r²SCAN with spin-orbit coupling run on CuZnTeI (R3m) finished: uniaxial spin fraction at the CB edge (r2SCAN) = 50 %, spin splitting at the bottom of the conduction band with the r2SCAN meta-GGA = 1 meV, spin splitting at the top of the valence band with the r2SCAN meta-GGA = 0.000 meV, spin-orbit split-off energy Δ_SO (r2SCAN) = 0.469 eV, coefficient of the k-linear term in the conduction-band-edge spin splitting calculated with r2SCAN = 0.16 eV Å
r²SCAN with spin-orbit coupling run on HfS2Se (Pm, monoclinic) finished: uniaxial spin fraction at the CB edge (r2SCAN) = 94 %, spin splitting at the bottom of the conduction band with the r2SCAN meta-GGA = 4 meV, r²SCAN VB-edge uniaxial spin fraction = 99 %, spin splitting at the top of the valence band with the r2SCAN meta-GGA = 62 meV, r²SCAN conduction-band-edge Rashba constant = 0.36 eV Å
r²SCAN with spin-orbit coupling run on Hg3In2Se6 (P31m, trigonal) finished: uniaxial spin fraction at the CB edge (r2SCAN) = 50 %, spin splitting at the bottom of the conduction band with the r2SCAN meta-GGA = 2 meV, spin splitting at the top of the valence band with the r2SCAN meta-GGA = 2 meV, r²SCAN conduction-band-edge Rashba constant = 0.35 eV Å, α_R (VBM, r2SCAN) = 0.07 eV Å
r²SCAN with spin-orbit coupling run on BaGaSnH (P3m1) finished: uniaxial spin fraction at the CB edge (r2SCAN) = 50 %, spin splitting at the bottom of the conduction band with the r2SCAN meta-GGA = 0.000 meV, spin splitting at the top of the valence band with the r2SCAN meta-GGA = 0.000 meV, spin-orbit split-off energy Δ_SO (r2SCAN) = 0.360 eV, r²SCAN conduction-band-edge Rashba constant = 0.17 eV Å
r²SCAN with spin-orbit coupling run on BiHgF3 (R3m) finished: uniaxial spin fraction at the CB edge (r2SCAN) = 50 %, spin splitting at the bottom of the conduction band with the r2SCAN meta-GGA = 622 meV, spin splitting at the top of the valence band with the r2SCAN meta-GGA = 1 meV, r²SCAN conduction-band-edge Rashba constant = 2.28 eV Å, α_R (VBM, r2SCAN) = 0.04 eV Å